Simulation summary

ordered AlP$_{0.125}$As$_{0.875}$ (space group R3m)
functional: DFT-PBEsol
elastic stiffness coefficient c$_{13}$: 38.95 GPa
elastic stiffness coefficient c$_{33}$: 143.9 GPa
elastic stiffness coefficient c$_{44}$: 35.51 GPa
Poisson's ratio (Voigt–Reuss–Hill average): 0.269
Vickers hardness predicted by an empirical model: 6.081 GPa
polycrystalline longitudinal elastic wave velocity v$_{l}$: 5.993 km/s

ordered AlAs$_{0.2}$Sb$_{0.8}$ (space group I$\bar{4}$m2)
functional: DFT (r2SCAN)
elastic stiffness coefficient c$_{13}$: 43.15 GPa
elastic stiffness coefficient c$_{33}$: 90.04 GPa
elastic stiffness coefficient c$_{44}$: 43.35 GPa
Poisson's ratio (Voigt–Reuss–Hill average): 0.257
Vickers hardness predicted by an empirical model: 5.179 GPa
polycrystalline longitudinal elastic wave velocity v$_{l}$: 5.048 km/s

Ag2Cu2TiTe4 (space group I-42m)
functional: DFT-PBEsol
elastic stiffness coefficient c$_{13}$: 44.74 GPa
elastic stiffness coefficient c$_{33}$: 85.18 GPa
elastic stiffness coefficient c$_{44}$: 20.78 GPa
Poisson's ratio (Voigt–Reuss–Hill average): 0.332
polycrystalline longitudinal elastic wave velocity v$_{l}$: 3.528 km/s
v$_{t}$ (polycrystal): 1.768 km/s

Zr2InGa (space group P4/mmm)
functional: HISS
elastic stiffness coefficient c$_{13}$: 69.74 GPa
elastic stiffness coefficient c$_{33}$: 189.1 GPa
elastic stiffness coefficient c$_{44}$: 89.92 GPa
Poisson's ratio (Voigt–Reuss–Hill average): 0.260
polycrystalline longitudinal elastic wave velocity v$_{l}$: 5.093 km/s
v$_{t}$ (polycrystal): 2.902 km/s

NbB2 (space group R-3m)
functional: DFT-PBEsol
elastic stiffness coefficient c$_{13}$: 108.2 GPa
elastic stiffness coefficient c$_{33}$: 687.8 GPa
elastic stiffness coefficient c$_{44}$: 176.8 GPa
Poisson's ratio (Voigt–Reuss–Hill average): 0.256
polycrystalline longitudinal elastic wave velocity v$_{l}$: 8.412 km/s
v$_{t}$ (polycrystal): 4.817 km/s

Ca2H2BrI (space group P4mm)
functional: PBEsol+D3(BJ)
remark: doubtful: it relaxed to a cell whose proportions differ from the given one's by over 8%
elastic stiffness coefficient c$_{13}$: 30.59 GPa
elastic stiffness coefficient c$_{33}$: 39.60 GPa
elastic stiffness coefficient c$_{44}$: 34.49 GPa
Poisson's ratio (Voigt–Reuss–Hill average): 0.225
polycrystalline longitudinal elastic wave velocity v$_{l}$: 4.281 km/s
v$_{t}$ (polycrystal): 2.551 km/s

MnAlH$_{6}$ (space group R$\bar{3}$)
functional: DFT-PBEsol
elastic stiffness coefficient c$_{13}$: 22.41 GPa
elastic stiffness coefficient c$_{33}$: 80.11 GPa
elastic stiffness coefficient c$_{44}$: 26.66 GPa
largest local magnetic moment (spin contribution): 1.738 μ_B
Poisson's ratio (Voigt–Reuss–Hill average): 0.275
polycrystalline longitudinal elastic wave velocity v$_{l}$: 4.779 km/s

La2PtTe (space group R-3m)
functional: hybrid DFT (HSE06)
elastic stiffness coefficient c$_{13}$: 45.59 GPa
elastic stiffness coefficient c$_{33}$: 109.4 GPa
elastic stiffness coefficient c$_{44}$: 18.48 GPa
Poisson's ratio (Voigt–Reuss–Hill average): 0.336
polycrystalline longitudinal elastic wave velocity v$_{l}$: 3.373 km/s
v$_{t}$ (polycrystal): 1.677 km/s

CaSbAsO6 (space group P312)
functional: DFT-PBEsol
elastic stiffness coefficient c$_{13}$: 55.01 GPa
elastic stiffness coefficient c$_{33}$: 125.5 GPa
elastic stiffness coefficient c$_{44}$: 46.15 GPa
Poisson's ratio (Voigt–Reuss–Hill average): 0.279
polycrystalline longitudinal elastic wave velocity v$_{l}$: 6.237 km/s
v$_{t}$ (polycrystal): 3.452 km/s

BaCa3O4 (space group P4/mmm)
functional: DFT (LDA)
elastic stiffness coefficient c$_{13}$: 56.39 GPa
elastic stiffness coefficient c$_{33}$: 202.8 GPa
elastic stiffness coefficient c$_{44}$: 52.84 GPa
Poisson's ratio (Voigt–Reuss–Hill average): 0.261
polycrystalline longitudinal elastic wave velocity v$_{l}$: 6.523 km/s
v$_{t}$ (polycrystal): 3.711 km/s

RbAg$_{3}$Se$_{2}$ (space group P$\bar{3}$m1)
functional: DFT-PBEsol
elastic stiffness coefficient c$_{13}$: 9.68 GPa
elastic stiffness coefficient c$_{33}$: 10.17 GPa
elastic stiffness coefficient c$_{44}$: 10.50 GPa
Poisson's ratio (Voigt–Reuss–Hill average): 0.245
polycrystalline longitudinal elastic wave velocity v$_{l}$: 2.155 km/s
v$_{t}$ (polycrystal): 1.252 km/s

La2MgCd (space group P4/mmm)
functional: DFT-PBEsol
elastic stiffness coefficient c$_{13}$: 37.68 GPa
elastic stiffness coefficient c$_{33}$: 48.85 GPa
elastic stiffness coefficient c$_{44}$: 37.99 GPa
Poisson's ratio (Voigt–Reuss–Hill average): 0.302

CsNaZn$_{2}$Sb$_{2}$ (space group P$\bar{3}$m1)
functional: hybrid DFT (HSE06)
elastic stiffness coefficient c$_{13}$: 9.17 GPa
elastic stiffness coefficient c$_{33}$: 25.61 GPa
elastic stiffness coefficient c$_{44}$: 12.21 GPa
Poisson's ratio (Voigt–Reuss–Hill average): 0.213
polycrystalline longitudinal elastic wave velocity v$_{l}$: 3.302 km/s
v$_{t}$ (polycrystal): 1.993 km/s

Sc$_{2}$SbTe (space group P4/mmm)
functional: hybrid DFT (HSE06)
elastic stiffness coefficient c$_{13}$: 22.08 GPa
elastic stiffness coefficient c$_{33}$: 176.3 GPa
elastic stiffness coefficient c$_{44}$: 29.16 GPa
Poisson's ratio (Voigt–Reuss–Hill average): 0.252
polycrystalline longitudinal elastic wave velocity v$_{l}$: 4.798 km/s
v$_{t}$ (polycrystal): 2.762 km/s

CsGaSbH (space group P3m1)
functional: DFT-PBEsol
elastic stiffness coefficient c$_{13}$: 14.08 GPa
elastic stiffness coefficient c$_{33}$: 33.42 GPa
elastic stiffness coefficient c$_{44}$: 16.31 GPa
Poisson's ratio (Voigt–Reuss–Hill average): 0.245
polycrystalline longitudinal elastic wave velocity v$_{l}$: 3.177 km/s
v$_{t}$ (polycrystal): 1.847 km/s

CsBe$_{4}$P$_{3}$ (space group P4/mmm)
functional: DFT-PBEsol
elastic stiffness coefficient c$_{13}$: 25.63 GPa
elastic stiffness coefficient c$_{33}$: 89.86 GPa
elastic stiffness coefficient c$_{44}$: 40.19 GPa
Poisson's ratio (Voigt–Reuss–Hill average): 0.189
polycrystalline longitudinal elastic wave velocity v$_{l}$: 5.925 km/s
v$_{t}$ (polycrystal): 3.668 km/s

Ag$_{3}$NbS$_{3}$Se (space group R3m)
functional: DFT-PBEsol
elastic stiffness coefficient c$_{13}$: 22.43 GPa
elastic stiffness coefficient c$_{33}$: 38.97 GPa
elastic stiffness coefficient c$_{44}$: 20.21 GPa
Poisson's ratio (Voigt–Reuss–Hill average): 0.289
polycrystalline longitudinal elastic wave velocity v$_{l}$: 3.218 km/s
v$_{t}$ (polycrystal): 1.752 km/s

Fe$_{3}$MgSn$_{2}$ (space group P6/mmm)
functional: DFT-PBEsol
elastic stiffness coefficient c$_{13}$: 53.81 GPa
elastic stiffness coefficient c$_{33}$: 246.3 GPa
elastic stiffness coefficient c$_{44}$: 55.42 GPa
largest local magnetic moment (spin contribution): 1.902 μ_B
Poisson's ratio (Voigt–Reuss–Hill average): 0.280
polycrystalline longitudinal elastic wave velocity v$_{l}$: 5.197 km/s

SrGe$_{2}$Se$_{3}$ (space group P$\bar{3}$m1)
functional: DFT-PBEsol
elastic stiffness coefficient c$_{13}$: 42.82 GPa
elastic stiffness coefficient c$_{33}$: 95.92 GPa
elastic stiffness coefficient c$_{44}$: 54.29 GPa
Poisson's ratio (Voigt–Reuss–Hill average): 0.235
polycrystalline longitudinal elastic wave velocity v$_{l}$: 4.480 km/s
v$_{t}$ (polycrystal): 2.637 km/s

CaS2 (space group I4/mcm)
functional: DFT (LDA)
elastic stiffness coefficient c$_{13}$: 31.62 GPa
elastic stiffness coefficient c$_{33}$: 114.8 GPa
elastic stiffness coefficient c$_{44}$: 39.84 GPa
Poisson's ratio (Voigt–Reuss–Hill average): 0.242
polycrystalline longitudinal elastic wave velocity v$_{l}$: 6.516 km/s
v$_{t}$ (polycrystal): 3.800 km/s

RbAg$_{3}$Te$_{2}$ (space group P$\bar{3}$m1)
functional: DFT (LDA)
remark: doubtful: it relaxed to a cell whose proportions differ from the given one's by over 8%
elastic stiffness coefficient c$_{13}$: 18.83 GPa
elastic stiffness coefficient c$_{33}$: 19.75 GPa
elastic stiffness coefficient c$_{44}$: 21.87 GPa
Poisson's ratio (Voigt–Reuss–Hill average): 0.266
polycrystalline longitudinal elastic wave velocity v$_{l}$: 2.554 km/s
v$_{t}$ (polycrystal): 1.442 km/s

MgCdHg2S4 (space group I-42m)
functional: HISS
elastic stiffness coefficient c$_{13}$: 56.58 GPa
elastic stiffness coefficient c$_{33}$: 77.02 GPa
elastic stiffness coefficient c$_{44}$: 28.77 GPa
Poisson's ratio (Voigt–Reuss–Hill average): 0.361
polycrystalline longitudinal elastic wave velocity v$_{l}$: 4.008 km/s
v$_{t}$ (polycrystal): 1.870 km/s

Y$_{2}$Sc$_{2}$InN$_{5}$ (space group R3m)
functional: DFT-PBEsol
elastic stiffness coefficient c$_{13}$: 96.38 GPa
elastic stiffness coefficient c$_{33}$: 358.5 GPa
elastic stiffness coefficient c$_{44}$: 105.0 GPa
Poisson's ratio (Voigt–Reuss–Hill average): 0.240
polycrystalline longitudinal elastic wave velocity v$_{l}$: 7.596 km/s
v$_{t}$ (polycrystal): 4.441 km/s

LaSeO (space group I4/mmm)
functional: DFT-PBEsol
elastic stiffness coefficient c$_{13}$: 38.03 GPa
elastic stiffness coefficient c$_{33}$: 116.6 GPa
elastic stiffness coefficient c$_{44}$: 6.56 GPa
Poisson's ratio (Voigt–Reuss–Hill average): 0.359

GdIr$_{2}$Ga$_{2}$ (space group I4/mmm)
functional: DFT (r2SCAN)
elastic stiffness coefficient c$_{13}$: 110.2 GPa
elastic stiffness coefficient c$_{33}$: 219.5 GPa
elastic stiffness coefficient c$_{44}$: 55.06 GPa
largest local magnetic moment (spin contribution): 7.157 μ_B
Poisson's ratio (Voigt–Reuss–Hill average): 0.319
polycrystalline longitudinal elastic wave velocity v$_{l}$: 4.220 km/s

Mg$_{2}$CdZn$_{2}$Se$_{5}$ (space group R3m)
functional: DFT-PBEsol
elastic stiffness coefficient c$_{13}$: 36.69 GPa
elastic stiffness coefficient c$_{33}$: 92.83 GPa
elastic stiffness coefficient c$_{44}$: 14.60 GPa
Poisson's ratio (Voigt–Reuss–Hill average): 0.348
polycrystalline longitudinal elastic wave velocity v$_{l}$: 4.133 km/s
v$_{t}$ (polycrystal): 1.993 km/s

Zr$_{2}$VAl$_{3}$ (space group R$\bar{3}$m)
functional: DFT-PBEsol
elastic stiffness coefficient c$_{13}$: 75.78 GPa
elastic stiffness coefficient c$_{33}$: 245.0 GPa
elastic stiffness coefficient c$_{44}$: 89.73 GPa
largest local magnetic moment (spin contribution): 0.150 μ_B
Poisson's ratio (Voigt–Reuss–Hill average): 0.228
polycrystalline longitudinal elastic wave velocity v$_{l}$: 6.900 km/s

CsLi$_{2}$As (space group R$\bar{3}$m)
functional: DFT-PBEsol
elastic stiffness coefficient c$_{13}$: 0.54 GPa
elastic stiffness coefficient c$_{33}$: 39.26 GPa
elastic stiffness coefficient c$_{44}$: 4.76 GPa
Poisson's ratio (Voigt–Reuss–Hill average): 0.226

KCaSb (space group P63/mmc)
functional: DFT-PBEsol
elastic stiffness coefficient c$_{13}$: 17.76 GPa
elastic stiffness coefficient c$_{33}$: 38.20 GPa
elastic stiffness coefficient c$_{44}$: 24.94 GPa
Poisson's ratio (Voigt–Reuss–Hill average): 0.220
polycrystalline longitudinal elastic wave velocity v$_{l}$: 3.975 km/s
v$_{t}$ (polycrystal): 2.382 km/s

TlInMo$_{2}$O$_{8}$ (space group P$\bar{3}$m1)
functional: DFT (LDA)
elastic stiffness coefficient c$_{13}$: 37.96 GPa
elastic stiffness coefficient c$_{33}$: 58.32 GPa
elastic stiffness coefficient c$_{44}$: 7.08 GPa
Poisson's ratio (Voigt–Reuss–Hill average): 0.400
polycrystalline longitudinal elastic wave velocity v$_{l}$: 3.691 km/s
v$_{t}$ (polycrystal): 1.505 km/s

RuAu (space group P4/nmm)
functional: DFT (r2SCAN)
elastic stiffness coefficient c$_{13}$: 149.9 GPa
elastic stiffness coefficient c$_{33}$: 243.2 GPa
elastic stiffness coefficient c$_{44}$: 48.48 GPa
Poisson's ratio (Voigt–Reuss–Hill average): 0.348
polycrystalline longitudinal elastic wave velocity v$_{l}$: 4.274 km/s
v$_{t}$ (polycrystal): 2.066 km/s

Ge$_{9}$Si$_{5}$ (space group R3m)
functional: DFT-PBEsol
elastic stiffness coefficient c$_{13}$: 32.34 GPa
elastic stiffness coefficient c$_{33}$: 166.1 GPa
elastic stiffness coefficient c$_{44}$: 49.11 GPa
Poisson's ratio (Voigt–Reuss–Hill average): 0.213
Vickers hardness predicted by an empirical model: 8.272 GPa
polycrystalline longitudinal elastic wave velocity v$_{l}$: 5.883 km/s